According to OFR2, rhombohedral Fe₃TiN₄ (R3̄m, no. 166) has a ΔEf of -0.4 eV/atom.

At the r2SCAN meta-GGA level, orthorhombic PrNiGa(101) (Pnma, no. 62) (spin polarization neglected) shows a surface energy σ of 0.9 J m-2.

At the BEEF-vdW, on RPBE's structures level, the (100) surface of BiPtTe (P213) (slab: large) shows a BEEF-vdW hydrogen adsorption energy E_ads of -0.11 eV, an adsorption energy ΔE_ads of CO calculated with the BEEF-vdW functional of -0.65 eV and a BEEF-vdW adsorption energy difference E_ads(H) − E_ads(CO) of 0.54 eV.

According to r2SCAN meta-GGA, trigonal Li₉Ir₈Al₁₉(112̄4) (P3̄1m, no. 162) has a surface energy σ of 1.4 J m-2.

According to r2SCAN meta-GGA, orthorhombic Ba₄SrH₄(CN₂)₃ (Pba2, no. 32) has a total magnetic moment per atom of 0.0 μ_B/atom.

According to r2SCAN meta-GGA, tetragonal Mo₃B₂(201) (P4/mbm, no. 127) has a work function of 4.7 eV.

According to r2SCAN meta-GGA, cubic Zr₂Ti₆N₇ (Fm3̄m, no. 225) has a modulus of elasticity in shear of 149 GPa and a Young's modulus E of 370 GPa.

At the r²SCAN+rVV10 level, cubic HfSeS (F4̄3m, no. 216) shows a bulk modulus B0 of 48 GPa.

At the r2SCAN meta-GGA level, tetragonal iron monoboride(001) (I4₁/amd, no. 141) shows a work function of 4.5 eV. Experimentally, FeB (Pnma) has a work function of 3.6 eV.

At the r2SCAN meta-GGA level, orthorhombic K₂SrCu₄O₈ (Immm, no. 71) shows a ΔEf of -1.3 eV/atom.

At the r²SCAN+rVV10 level, rhombohedral HgMo₂Te₄ (R3̄m, no. 166) shows a total magnetic moment per atom of 0.0 μ_B/atom.

According to HSE06, as a correction to r²SCAN+rVV10, rhombohedral MgNiO₃(0001) (R3̄, no. 148) (atoms: relaxed in HSE06) has an ionization energy I from DFT-HSE06 of 9.14 eV and an electron affinity (EA) from the HSE06 hybrid functional of 6.03 eV.